At the PBE level, LiMgPdSn-type TiFeCoAl shows a calculated lowest direct bandgap of 0.09 eV. According to HSE06, orthorhombic hafnium tantalum nitride HfTaN₃ in Pnma, No. 62 has a calculated lowest direct bandgap of 2.18 eV. At the r2SCAN level, orthorhombic rubidium copper oxide RbCu₂O₂ in Cmcm, No. 63 shows a calculated lowest direct bandgap of 1.06 eV. According to HSE06, orthorhombic Pb(OH)₂ in Pnnm, No. 58 has a calculated lowest direct bandgap of 3.69 eV. At the r2SCANh level, monoclinic aluminum selenide Al₂Se₃ in Cc, No. 9 shows a calculated lowest direct bandgap of 3.12 eV, a mass per unit volume of 3.83 g/cm3 and an E_hull (compound itself excluded from the hull) of -46 meV atom⁻¹. Measurements on Al2Se3 (Cc) find a band gap of 3.1 eV (α, monoclinic) and a density of 3.91 g/cm³ (monoclinic). At the HSE06 level, rhombohedral KIO₃ in R3c, No. 161 shows a calculated lowest direct bandgap of 4.08 eV. Experiment gives KIO3 (P1) an optical gap of 4.02 eV (single crystal, 298 K, optical absorption edge). According to HSE06, tetragonal LiMn₂AsS in P4/nmm, No. 129 has a calculated lowest direct bandgap of 2.18 eV. According to HSE06, tetragonal cesium silver platinum chloride Cs₂AgPtCl₅ in P4/mmm, No. 123 has a calculated lowest direct bandgap of 2.68 eV. At the HSEsol level, tetragonal sodium beryllium arsenide Na₂BeAs₂ in P4̄2₁m, No. 113 shows a calculated lowest direct bandgap of 1.35 eV, a mass per unit volume of 3.64 g/cm3 and an E_hull (compound itself excluded from the hull) of 77 meV atom⁻¹. At the HSE06 level, tetragonal Tl₂PbGeSe₄ in I4̄2m, No. 121 shows a calculated lowest direct bandgap of 1.52 eV. According to r2SCAN, orthorhombic strontium nickel fluoride SrNiF₄ in Cmc2₁, No. 36 has a calculated lowest direct bandgap of 3.48 eV. According to HSE06, Cs2HgSiTe4 in I-42m has a calculated lowest direct bandgap of 1.97 eV. At the PBE level, tetragonal cesium magnesium antimonide CsMgSb in P4/nmm, No. 129 shows a calculated lowest direct bandgap of 0.91 eV. According to r2SCANh, Na2PtH4 in I4/mmm has a calculated lowest direct bandgap of 3.24 eV and a mass per unit volume of 4.54 g/cm3. According to r2SCAN+rVV10, Rb2MnBr4 in I4/mmm has a calculated lowest direct bandgap of 3.42 eV. According to HSE06, tetragonal sodium rhodium fluoride NaRhF₆ in I4̄m2, No. 119 has a calculated lowest direct bandgap of 2.29 eV and a mass per unit volume of 3.16 g/cm3.